monoclinic ordered SrZn$_{0.5}$Cd$_{0.5}$OSe (space group Cm) was studied in PBEsol, where its frequency of the lowest Γ-point optical mode (negative values denote imaginary frequencies) equals 42.63 1/cm, its mean electronic dielectric constant ε$_{∞}$ equals 5.290 and its directionally averaged long-wavelength refractive index equals 2.300.
cubic intermetallic HfPdAgAl (space group F$\bar{4}$3m) (under 20 GPa) was studied in r²SCAN+SOC, where its DOS near E$_{F}$ (about ±0.2 eV) equals 0.340 states/eV per atom and its Fermi velocity averaged over the Fermi surface equals 5.496 10⁵ m/s.
Within HISS, rhombohedral K$_{3}$SbS$_{3}$ (space group R3m) is found to have a theoretical band gap of 3.89 eV.
cubic antiperovskite Sr$_{3}$SnO was studied in optB88-vdW, where its volume equals 27.4 Å³/atom.
Within HSE06+BSE, orthorhombic calcium oxide (CaO$_{2}$) (space group Cmcm) (under biaxial strain of +3% in the (001) plane, other dimensions fixed) is found to have a binding energy of the lowest Q = 0 exciton of 2.675 eV.
rhombohedral AgZnSH (space group R$\bar{3}$m) (fixed NaZnSH cell) was studied in r2SCAN, where its ⟨d$_{NN}$⟩ equals 2.079 angstrom and its average distance from the Ag site to its 6 nearest neighbors equals 2.607 angstrom.
Within rVV10, cubic iron palladium carbide (Fe$_{3}$PdC) (space group Pm$\bar{3}$m) is found to have a total magnetic moment per atom of 1.30 μB/atom.
Within PBEsol, Li2KInCl6 (space group R-3) is found to have a ΔE$_{f}$ of -1.65 eV/atom.
Within PBEsol, trigonal Ga$_{2}$B$_{4}$As$_{3}$Sb$_{3}$ (space group P3m1) (+1% equibiaxial strain in (0001)) is found to have a volume of 18.9 Å³/atom.
SrEuAu2P2 (space group Imm2) was studied in PBEsol+U+SOC, where its theoretical band gap equals 0.00 eV.
IrPt (space group R-3m) was studied in HSE06, where its theoretical band gap equals 0.00 eV.
MgCd2ZnSe4 (space group P-42m) was studied in PBEsol (remark: without LO-TO splitting), where its ω$_{max}$(Γ) equals 282 1/cm.
Within PBEsol, orthorhombic ordered GeSe$_{0.5}$Te$_{0.5}$ (space group Pmm2) is found to have a ΔE$_{f}$ of -0.14 eV/atom.
Within MS2, orthorhombic zirconium tantalum carbide (ZrTa$_{2}$C$_{3}$) (space group Immm) (remark: doubtful: it includes the strain energy of another functional's geometry) is found to have a ΔE$_{f}$ of -0.73 eV/atom.
Within PBEsol, trigonal CsGeAs (space group P3m1) (remark: doubtful) is found to have a static dielectric constant ε$_{0}$ of 19.4.
tetragonal MgBeSi$_{2}$As$_{4}$ (space group I$\bar{4}$) was studied in GLLB-SC, where its electron effective mass equals 0.39 m_e.
Within HSE06, TiIr2In (space group I4/mmm) is found to have a theoretical band gap of 0.00 eV.
monoclinic MgCu$_{2}$SiSe$_{3}$Te (space group Cm) was studied in rVV10, where its theoretical band gap equals 0.36 eV.
orthorhombic scandium gallium aluminum nitride (ScGaAlN$_{3}$) (space group Imm2) was studied in MACE-MPA-0 (machine-learned potential), where its Hill shear modulus equals 106.5 GPa, its Young's modulus (Voigt–Reuss–Hill average) equals 274.1 GPa, its Poisson's ratio (Hill) equals 0.286, its polycrystalline longitudinal sound velocity equals 8.358 km s⁻¹, its v$_{t}$ (polycrystal) equals 4.575 km s⁻¹ and its elastic Debye temperature θ$_{D}$ equals 705.3 K.
rhombohedral ordered InSbS$_{1.5}$Te$_{1.5}$ (space group R$\bar{3}$m) (fixed Bi$_{2}$Sb$_{2}$S$_{3}$Te$_{3}$ cell) was studied in HISS+SOC, where its theoretical band gap equals 0.00 eV.
α-SrSiO3 (space group C2/c) (-1.6% biaxial strain in the (100) plane) was studied in HSE06, where its theoretical band gap equals 6.48 eV.
Within HSE06, monoclinic ordered BeSiP$_{0.5}$Sb$_{1.5}$ (space group C2) is found to have a ΔE$_{f}$ of -0.07 eV/atom.
Within BEEF-vdW, InGa5Bi6 (space group P3m1) (-3% biaxial strain in the (0001) plane) (remark: without LO-TO splitting) is found to have an ω$_{max}$(Γ) of 175 1/cm.
Within PET-OMAD-S (machine-learned potential), rhombohedral calcium silver antimonide (CaAg$_{4}$Sb$_{2}$) (space group R$\bar{3}$m) is found to have a ΔE$_{f}$ of -0.29 eV/atom.